Ti6ZnSn (space group Pm-3) by r2SCAN meta-GGA -> largest atomic moment 0.55 μB, magnetisation 0.00 T, size of the spin polarisation at Fermi level 0.00 %, lead of parallel spins over the best other order -10 meV per magnetic atom
K2NiF4-type Sr2FeO4 by r2SCAN meta-GGA -> shear modulus 71 GPa, Young's modulus 179 GPa
face-centered cubic gold (111) surface by r2SCAN meta-GGA -> work function 5.21 eV [lab value: work function = 5.3 eV (single crystal, (111) face)]
cubic PbTiO3 (space group Pm-3m) by derived from r2SCAN and from AFQMC on cohesion (with the RPA's size correction) -> cohesive energy by AFQMC per volume 0.4626 eV/Å³
orthorhombic Ba4Mn3O10 (space group Cmce, #64) by r2SCAN+U -> bulk modulus 111 GPa
monoclinic SiBrCl2 (space group P2_1/c, #14) by rev-vdW-DF2 -> volume 31.0 Å³/atom
Sr4V4O11 (space group Pm), (021) surface by r2SCAN meta-GGA -> surface energy 0.98 J/m2
tetragonal Al2AsP (space group P-4m2, #115) by r2SCAN meta-GGA -> density 3.06 g/cm³, energy above competing phases 7 meV/atom, cohesive energy 4.04 eV/atom
Sr2YSbO6 (space group P21/c), (001) surface by r2SCAN meta-GGA -> surface energy 1.23 J/m2
orthorhombic HfV3O9 (space group Ama2, #40) by HSE06 hybrid DFT -> calculated least direct gap 2.48 eV, density 3.17 g/cm³, energy above competing phases 62 meV/atom
Mn3Si2Se6 (space group P-31c), (10-13) surface by r2SCAN meta-GGA (remark: perhaps lowered by a distortion) -> surface energy 0.53 J/m2
cubic CuVO3 (space group Im-3, #204) by r2SCAN meta-GGA -> volume 9.4 Å³/atom
orthorhombic Ta3Nb2B6 (space group Cmmm, #65) by r2SCAN meta-GGA -> formation energy -0.85 eV/atom
monoclinic InRuO4 (space group P2/c, #13), double counting: fixed, bands: r2scan, kelvin: 600 by r2SCAN+DMFT at 600 K with a fixed double counting -> magnetic ions' share of the states at the poorer edge of the gap by DMFT, taken as 0 if there is no gap or a wide band sets it 0.00 %
BeTe (space group F-43m), start: r²SCAN by GW (G₀W₀@r2SCAN) -> calculated band gap 3.23 eV [lab value: band gap = 2.8 eV (zinc blende, 300 K, indirect, optical reflection)]
triclinic CoC2PO4NH6 (space group P-1, #2) by r2SCAN+rVV10 -> magnetic moment 0.00 μB/atom